{"formula": "monoclinic hafnium oxide", "sg": "P21/c, #14", "case": "O-site vacancy (V_{O}), on the O site with 4 Hf neighbours at a mean 2.20 Å, net spin 0 μB at charge 0 and 1 μB at charge -1", "xc": "HISS + one-dimensional multiphonon theory with HSE06 coupling", "remark": "such values missed their lab check badly, and real capture can be far faster", "direct non-radiative multiphonon capture cross-section for electrons at 300 K, defect initially in charge state 0 [cm²]": 4.5e-15}
{"formula": "monoclinic HZO (HfZrO4)", "sg": "Pc, #7", "case": "Ga at the Hf position (Ga_{Hf}), net spin 1 μB at charge 0 and 0 μB at charge -1", "xc": "r2SCAN + one-dimensional multiphonon theory with HSE06 coupling", "remark": "the same atoms are lower as another defect; the host also self-traps holes; from an extrapolated curve; near or past the s-wave limit, so it only shows fast capture; such values missed their lab check badly, and real capture can be far faster", "hole capture cross section by direct multiphonon emission at 300 K for the defect in charge state -1 [cm²]": 4.8e-15}
{"formula": "monoclinic zirconia", "case": "S at the O position (S_{O}), on the O site with 3 Zr neighbours at a mean 2.09 Å, net spin 0 μB at charge +4 and 1 μB at charge +3", "xc": "r2SCAN + one-dimensional multiphonon theory with HSE06 coupling", "remark": "it has rearranged away from the named sites; one charge is never the lowest (negative U); one vibration describes it poorly; other routes probably dominate; depends on where the coupling is taken; such values missed their lab check badly, and real capture can be far faster", "direct non-radiative multiphonon capture cross-section for electrons at 300 K, defect initially in charge state +4 [cm²]": 4.2e-16}
{"formula": "beta-gallium oxide", "case": "Cr at the Ga position (Cr_{Ga}), on the Ga site with 4 O neighbours at a mean 1.84 Å, net spin 1 μB at charge +2 and 2 μB at charge +1, in a metastable form at charge +1", "xc": "HSE06 + one-dimensional multiphonon theory", "remark": "other routes probably dominate; such values missed their lab check badly, and real capture can be far faster", "direct non-radiative multiphonon capture cross-section for electrons at 300 K, defect initially in charge state +2 [cm²]": 5.3e-24, "direct non-radiative multiphonon capture cross-section for electrons at 150 K, defect initially in charge state +2 [cm²]": 1.2e-24, "direct non-radiative multiphonon capture cross-section for electrons at 450 K, defect initially in charge state +2 [cm²]": 4.1e-23, "electron capture coefficient Cn at 300 K by direct multiphonon capture, initial charge state +2 [cm³/s]": 1.2e-16, "thermal activation energy of σn near 300 K, electron capture at q = +2 [eV]": 0.11}
{"formula": "alpha-alumina", "case": "Y at the Al position (Y_{Al}), net spin 1 μB at charge +1 and 0 μB at charge 0", "xc": "DD-r2SCAN + one-dimensional multiphonon theory with HSE06 coupling", "remark": "the carrier changes its orbital on the way; from an extrapolated curve; such values missed their lab check badly, and real capture can be far faster", "hole capture cross section by direct multiphonon emission at 300 K for the defect in charge state 0 [cm²]": 4.6e-16}
{"formula": "diamond-cubic germanium", "case": "substitutional Hg impurity (Hg_{Ge}), net spin 1 μB at charge -1 and 0 μB at charge -2", "xc": "DD-r2SCAN + one-dimensional multiphonon theory with HSE06 coupling", "remark": "other routes probably dominate; such values missed their lab check badly, and real capture can be far faster", "direct non-radiative multiphonon capture cross-section for electrons at 300 K, defect initially in charge state -1 [cm²]": 3.5e-23}
{"formula": "beta-silicon nitride", "case": "C at the N position (C_{N}), on the N site with 3 Si neighbours at a mean 1.73 Å, net spin 0 μB at charge +1 and 1 μB at charge 0", "xc": "DD-r2SCAN + one-dimensional multiphonon theory with HSE06 coupling", "remark": "one vibration describes it poorly; such values missed their lab check badly, and real capture can be far faster", "hole capture cross section by direct multiphonon emission at 300 K for the defect in charge state 0 [cm²]": 2e-14}
{"formula": "α-quartz silica", "case": "Mg-H pair (Mg_{Si}–H_{i}), net spin 1 μB at charge 0 and 0 μB at charge -1", "xc": "r2SCAN + one-dimensional multiphonon theory with HSE06 coupling", "remark": "from an extrapolated curve; other routes probably dominate; near or past the s-wave limit, so it only shows fast capture; such values missed their lab check badly, and real capture can be far faster", "hole capture cross section by direct multiphonon emission at 300 K for the defect in charge state -1 [cm²]": 6.7e-14}
{"formula": "4H-silicon carbide", "case": "C-site vacancy (V_{C}), on the quasi-cubic site of C, net spin 0 μB at charge +2 and 1 μB at charge +1", "xc": "r2SCAN + one-dimensional multiphonon theory with HSE06 coupling", "remark": "such values missed their lab check badly, and real capture can be far faster", "hole capture cross section by direct multiphonon emission at 300 K for the defect in charge state +1 [cm²]": 1.7e-19}
{"formula": "wurtzite aluminum nitride", "sg": "P63mc, #186", "case": "Be-vacancy pair (Be_{Al}–V_{Al}), net spin 1 μB at charge -1 and 0 μB at charge -2", "xc": "r2SCAN + one-dimensional multiphonon theory with HSE06 coupling", "remark": "the spin is unsure; may be a broken-symmetry spin state; the pair isn't bound at some charges; from an extrapolated curve; other routes probably dominate; such values missed their lab check badly, and real capture can be far faster", "hole capture cross section by direct multiphonon emission at 300 K for the defect in charge state -2 [cm²]": 4.7e-18}
{"formula": "diamond cubic Si", "sg": "Fd-3m", "case": "interstitial Ir, net spin 0 μB at charge +1 and 1 μB at charge 0", "xc": "HISS + one-dimensional multiphonon theory with HSE06 coupling", "remark": "the spin is unsure; such values missed their lab check badly, and real capture can be far faster", "hole capture cross section by direct multiphonon emission at 300 K for the defect in charge state 0 [cm²]": 2.7e-18}
{"formula": "monoclinic IGZO (InGaZnO4)", "sg": "P2/m, #10", "case": "N at the O position (N_{O}), with its cations ordered, on the O site with 2 Ga + 2 Zn neighbours at a mean 1.99 Å, net spin 2 μB at charge +1 and 1 μB at charge 0, in a metastable form at charge 0", "xc": "r2SCAN + one-dimensional multiphonon theory with HSE06 coupling", "remark": "one charge is never the lowest (negative U); from an extrapolated curve; such values missed their lab check badly, and real capture can be far faster", "hole capture cross section by direct multiphonon emission at 300 K for the defect in charge state 0 [cm²]": 1.5e-16}
{"formula": "wurtzite gallium nitride", "case": "Ca-vacancy pair (Ca_{Ga}–V_{N}), net spin 0 μB at charge +2 and 1 μB at charge +1", "xc": "HISS + one-dimensional multiphonon theory with HSE06 coupling", "remark": "such values missed their lab check badly, and real capture can be far faster", "hole capture cross section by direct multiphonon emission at 300 K for the defect in charge state +1 [cm²]": 1.1e-17}
{"formula": "zinc-blende SiGe", "case": "H at an interstitial site (H_{i}), an ordered alloy, net spin 1 μB at charge 0 and 0 μB at charge -1", "xc": "HSE06 + one-dimensional multiphonon theory", "remark": "one charge is never the lowest (negative U); from an extrapolated curve; near or past the s-wave limit, so it only shows fast capture; depends on where the coupling is taken; such values missed their lab check badly, and real capture can be far faster", "hole capture cross section by direct multiphonon emission at 300 K for the defect in charge state -1 [cm²]": 3.2e-13, "hole capture cross section by direct multiphonon emission at 150 K for the defect in charge state -1 [cm²]": 4.8e-13, "hole capture cross section by direct multiphonon emission at 450 K for the defect in charge state -1 [cm²]": 2.3e-13, "direct multiphonon hole capture coefficient at 300 K for the defect in charge state -1 [cm³/s]": 5.4e-06, "thermal activation energy of σp near 300 K, hole capture by the defect in charge state -1 [eV]": -0.02}
{"formula": "zinc-blende gallium arsenide", "sg": "F-43m, #216", "case": "P at the Ga position (P_{Ga}), net spin 0 μB at charge +2 and 1 μB at charge +1", "xc": "r2SCAN + one-dimensional multiphonon theory with HSE06 coupling", "remark": "from an extrapolated curve; other routes probably dominate; such values missed their lab check badly, and real capture can be far faster", "direct non-radiative multiphonon capture cross-section for electrons at 300 K, defect initially in charge state +2 [cm²]": 8.3e-16}
{"formula": "rutile germanium dioxide", "sg": "P42/mnm, #136", "case": "Ti at the Ge position (Ti_{Ge}), net spin 0 μB at charge 0 and 1 μB at charge -1", "xc": "HSE06 + one-dimensional multiphonon theory", "remark": "such values missed their lab check badly, and real capture can be far faster", "direct non-radiative multiphonon capture cross-section for electrons at 300 K, defect initially in charge state 0 [cm²]": 3.7e-18, "direct non-radiative multiphonon capture cross-section for electrons at 150 K, defect initially in charge state 0 [cm²]": 3.5e-18, "direct non-radiative multiphonon capture cross-section for electrons at 450 K, defect initially in charge state 0 [cm²]": 5.2e-18, "electron capture coefficient Cn at 300 K by direct multiphonon capture, initial charge state 0 [cm³/s]": 8.3e-11, "thermal activation energy of σn near 300 K, electron capture at q = 0 [eV]": 0.02}